At the DFT-r2SCAN level, the CaZn₂Al₂(101) surface (I4/mmm, no. 139) (Al-terminated, with Zn beneath and, on the other side, Ca-terminated, with Al beneath) shows a γ_avg of 1.25 J/m2 and an average isotropic surface stress (positive = tensile) of 0.4 N/m.